First-principles data

Calculations on a neutral Sn atom on C's site in hydrogen-terminated diamond (001) (2×1) surface (1.01 nm² cell) with r2SCAN+rVV10 (remark: includes a rearrangement of the surface) yield a net atomic charge of Sn from Bader analysis, top layer of 1.41 e, a Bader atomic charge of Sn in layer 2 of 1.47 e, a Bader charge of the Sn atom (in the third atomic layer (between the dimer rows)) of 1.72 e, a Bader charge of the Sn atom (in the third atomic layer (under a dimer row)) of 1.83 e, a Bader charge of the Sn atom (in the fourth atomic layer (between the dimer rows)) of 1.77 e and a Bader charge of the Sn atom (in the fourth atomic layer (under a dimer row)) of 1.76 e.
With r2SCAN+rVV10, we obtain for a top Sn atom (originally bonded to 5 O and 1 F) carrying 3 acnac (the surface has 3 F fewer; acnac = 4-iminopent-2-en-2-olate) on rutile SnO2(110) fluorinated to a coverage of 9.3 F atoms/nm² (1.29 nm² cell) (remark: a state may be metastable; crowded by its periodic images; sensitive to the slab's thickness) a Bader atomic charge of Sn of 2.53 e, a total Bader charge of the ligands of -1.46 e, a Δz(Sn), outward positive of 2.50 angstrom, a minimum Sn-surface bond length of 2.10 angstrom and a CN of Sn to the surface (remaining bonds, excluding ligands) of 1.